At the DFT (r2SCAN) level, HfRh2Al in Fm-3m shows an average DOS within approximately ±0.2 eV of the Fermi level of 0.740 states/eV per atom and a mean magnitude of the group velocity on the Fermi surface of 3.635 10⁵ m/s.
According to r2SCAN+rVV10, LuNi4Au in F-43m (on the lattice of HfNi4Au) has an average DOS within approximately ±0.2 eV of the Fermi level of 0.860 states/eV per atom.
At the hybrid DFT (HSE06) level, CuGe2Bi3 in Imm2 shows an average DOS within approximately ±0.2 eV of the Fermi level of 0.142 states/eV per atom.
According to DFT (r2SCAN), Zr4PdAu in I422 (on the lattice of Zr4PdCu) has an average DOS within approximately ±0.2 eV of the Fermi level of 0.903 states/eV per atom.